First-principles data

HgInPSe [R3m], (11-20) surface, 12.6 Å film | DFT (r2SCAN) | calculated minimum direct band gap: 1.008 eV
Cu2SiS2Se(010) surface [Imm2], 16.5 Å film | vdW-DF-cx | calculated minimum direct band gap: 0.502 eV
KPbF2Br [Cmcm] | N12-SX | calculated minimum direct band gap: 5.374 eV
SnSSe(001) surface [F-43m], 10.6 Å film | DFT (r2SCAN) | calculated minimum direct band gap: 0.765 eV
TlSe-type In0.5Ga0.5Se(100) surface [I4/mcm], 4.1 Å film | HISS | calculated minimum direct band gap: 0.517 eV
ordered K1.5Na1.5Bi(11-20) surface [P3m1], 8.4 Å film | HSEsol | calculated minimum direct band gap: 0.300 eV
MgCd2SSe2 [Cmc2_1] | DFT (r2SCAN) | calculated minimum direct band gap: 1.975 eV
KLi2LuSb2(11-20) surface [P-3m1], 9.2 Å film | DFT (r2SCAN) | calculated minimum direct band gap: 1.392 eV
CuBO2(110) surface [I-42d], 9.1 Å film | HISS | calculated minimum direct band gap: 4.278 eV
Sr2ZrO4 [Pbam] | mTASK | calculated minimum direct band gap: 5.603 eV
sodium monophosphide (NaP), film with its surfaces parallel to the (001) planes, about 10 Å thick, with K for the outermost Na | hybrid DFT (HSE06) | calculated minimum direct band gap: 1.111 eV
ordered Hg0.5Zn0.5S, film with its surfaces parallel to the (100) planes, about 10 Å thick (on the ordered crystal's own axes), with Se for the outermost S | DFT (LDA) | calculated minimum direct band gap: 1.155 eV
NaAg2Cl3(110) surface [I4/mmm], 11.0 Å film | DFT (LDA) | calculated minimum direct band gap: 1.752 eV
zinc metatitanate (ZnTiO3) [Cmc2_1], (010) face, 13.7 Å film | hybrid DFT (HSE06) | calculated minimum direct band gap: 4.024 eV; vs measured: bulk ZnTiO3 (R-3): band gap = 3.1 eV
Pb5CdS6(010) surface [C2/m], 12.3 Å film | hybrid DFT (HSE06) | calculated minimum direct band gap: 1.963 eV
BeCd2SeTe2 [Imm2] | HSEsol | calculated minimum direct band gap: 1.601 eV
half-Heusler ScNiBi | DFT (r2SCAN) | calculated minimum direct band gap: 1.134 eV
Zn3S2Te(11-20) surface [P3m1], 5.9 Å film | HISS | calculated minimum direct band gap: 3.329 eV
SrGe2I6 [C2/m], sheet, 2 layers | HSE12 | calculated minimum direct band gap: 3.367 eV
BaCu2Te2 [Pnma], (010) surface, 4.4 Å film | HSEsol | calculated minimum direct band gap: 2.108 eV
ScSeCl [Pmmn], nanosheet, 1 layer | evGW0@r2SCAN | calculated minimum direct band gap: 4.129 eV
RbScTe2 [P63/mmc], (11-20) surface, 4.3 Å film | r2SCAN+D3(BJ) | calculated minimum direct band gap: 2.090 eV
Cd4SSe2Te [I-42m], (100) surface, 6.1 Å film | DFT (PBEsol) | calculated minimum direct band gap: 2.092 eV
beta-barium fluorozirconate(110) surface, 9.5 Å film | r2SCAN+D3(BJ)-ATM | calculated minimum direct band gap: 6.941 eV